First-principles data

compound  symmetry  case  method  remark  result  expt.
Al3PAsSb  P3m1  -  DFT (PBEsol)  -  density 3.564 g/cm³; mean distance to the nearest neighbour 2.448 Å; lattice constant a 4.072 Å; lattice constant c 10.01 Å; mean distance from the Al site to its 4 nearest neighbours 2.500 Å  -
Au5PdSn2  Pmm2  -  DFT (PBE)  -  density 14.44 g/cm³; mean distance to the nearest neighbour 2.920 Å; lattice constant a 4.763 Å; lattice constant b 6.076 Å; lattice constant c 5.278 Å; mean distance from the Au site to its 12 nearest neighbours 3.005 Å  -
PbSnZnS3  I4mm  -  DFT (PBEsol)  -  density 5.973 g/cm³; mean distance to the nearest neighbour 2.458 Å; lattice constant a 4.032 Å; lattice constant c 16.67 Å; mean distance from the Zn site to its 6 nearest neighbours 2.672 Å  -
ZnGeAs2 (zinc germanium arsenide)  P-4m2  -  r2SCAN meta-GGA  -  density 5.297 g/cm³; mean distance to the nearest neighbour 2.436 Å; lattice constant a 3.985 Å; lattice constant c 5.682 Å; shortest distance from Zn to another atom 2.425 Å  ZnGeAs2 (chalcopyrite, I-42d): density 5.32 g/cm³
Sr2MgIrO6  Fm-3m  under biaxial strain of -3.6% in the (001) plane  DFT (PBE)  not the ground state  density 6.741 g/cm³; mean distance to the nearest neighbour 2.076 Å; shortest distance from Ir to its first shell of neighbours 1.894 Å; longest distance from Ir to its first shell of neighbours 1.963 Å; strain normal to the (001) plane 2.861 %  -
ordered Mg0.25Cd0.25Zn0.5O  P3m1  P3m1 ordering, 10% unlike pairs  DFT (PBEsol)  -  density 5.344 g/cm³; mean distance to the nearest neighbour 1.991 Å; lattice constant a 3.311 Å; lattice constant c 21.70 Å  -
PbZrTe3  P63/mmc  -  DFT (PBE)  -  density 6.950 g/cm³; mean distance to the nearest neighbour 3.067 Å; lattice constant a 7.695 Å; lattice constant c 6.348 Å; mean distance from the Pb site to its 12 nearest neighbours 3.809 Å  -
ordered Sn0.5Ge0.5Se  Cmc21  -  rev-vdW-DF2  -  density 5.615 g/cm³; mean distance to the nearest neighbour 2.693 Å; lattice constant a 5.866 Å; lattice constant b 5.906 Å; lattice constant c 11.93 Å; mean distance from the Se site to its first shell of neighbours 2.716 Å  -